First-principles data

Crystal, Space group, Case, experiment, Theory, Remark, Result
h-boron nitride, -, -4.5% biaxial strain in the (0001) plane, "unstrained BN (hexagonal, P63/mmc): band gap = 6.4 eV (approximate)", GW (G0W0 from PBEsol), -, calculated energy gap 5.55 eV
Ba4ZnAg2Al, Cm, -, -, PBEsol, -, formation energy per atom -0.18 eV atom⁻¹
USn3, #123, +3% biaxial strain in the (110) plane, -, HSE06, doubtful: the result may have an error that comes from the set-up or the analysis, maximum site-projected spin moment 2.548 μ_B
Ti4Ru, R-3m, -, -, PBEsol+DMFT, -, max. long-lived d moment (PM state) 0.160 μ_B; maximum instantaneous local moment of a d shell 1.667 μ_B; quasiparticle mass renormalisation 1.183
BaPb2O3, #15, at 2 GPa, -, HSE06, -, calculated energy gap 2.50 eV
C24H20ClNO2Se2, #2, -, -, HSE06+D3(BJ), -, calculated energy gap 1.51 eV
LaAsO4 (lanthanum orthoarsenate), #141, on the lattice of LaVO4, -, EV93, -, calculated energy gap 4.59 eV
CaAl2O4 (calcium monoaluminate), #11, -, CaAl2O4 (orthorhombic): formation enthalpy = -2326 kJ/mol, LDA, doubtful: it includes the strain energy of another functional's geometry, formation energy per atom -3.41 eV atom⁻¹
SrPdFeAs2, #22, -, -, r2SCAN, doubtful: it includes the strain energy of another functional's geometry, formation energy per atom -0.71 eV atom⁻¹
ZrOS (zirconium oxide sulfide), #129, on the lattice of UOS, -, HSE06, -, calculated minimum direct band gap 2.034 eV
Cs2CdGeTe4, I-42m, -, -, SCAN, -, calculated energy gap 1.12 eV
GaAlPAs, Pmm2, -, -, GW (G0W0 from r2SCAN), -, calculated energy gap 2.00 eV
NbPtAg3Pd, #12, -, -, PBEsol, -, atomic volume 16.0 Å³ per atom
CaTeO3 (calcium tellurite), #14, -, -, r2SCAN, -, volumetric mass density 4.657 g/cm3; average nearest-neighbor distance 1.978 Å; cell length a 6.509 Å; b-axis lattice constant 6.955 Å; length of lattice vector c 8.530 Å; angle β between the conventional lattice vectors a and c 127.2 deg
TiPtS3Se, Pm, -, -, r2SCAN+rVV10, -, formation energy per atom -0.97 eV atom⁻¹
CrFe3, P4/mmm, -, -, BLYP, doubtful, net magnetization 1.49 μB/atom